Ir(CH2CHCH2)3* → Ir(CH2CHCH2)2(CH2CCH2)* + H* on Ir(111) precovered with 5.6 NH/nm², 1.61 nm² cell by harmonic transition-state theory on optB88-vdW//rev-vdW-DF2 (remark: the same calculation in rev-vdW-DF2 missed its lab check on clean surfaces' barriers; the layer has a lower arrangement that the search missed; the search may have missed a lower arrangement of the layer; may be too fast, as any rise to the separated fragments isn't counted) => log10(kf/s⁻¹) at 200 °C 3.4, log10(kf/s⁻¹) at 300 °C 5.0, log10(kf/s⁻¹) at 400 °C 6.1
elementary step Rh(acac)3* → Rh(CH3C(O)CHC(CH2)O)(acac)2* + H* on Rh(111) with 11.4 Al nm⁻² preadsorbed, 1.57 nm² cell, acac: acetylacetonate by harmonic transition-state theory on RPBE//rev-vdW-DF2 (remark: the surface itself rearranges; the layer has a lower arrangement that the search missed; the search may have missed a lower arrangement of the layer; may be too fast, as any rise to the separated fragments isn't counted) => log10(kf/s⁻¹) at 200 °C 4.1, log10(kf/s⁻¹) at 300 °C 5.6, log10(kf/s⁻¹) at 400 °C 6.6
decomposition of HCOOH* into HCOO* and H* over Ru(0001) with MeCp preadsorbed at 1.9 × 10¹⁴ cm⁻², 1.59 nm² cell by harmonic transition-state theory on RPBE//rev-vdW-DF2 => log10(kf/s⁻¹) at 200 °C 12.5, log10(kf/s⁻¹) at 300 °C 12.6, log10(kf/s⁻¹) at 400 °C 12.7, log10 of the site-normalized backward rate constant in s⁻¹ at unit coverages, 300 °C 3.4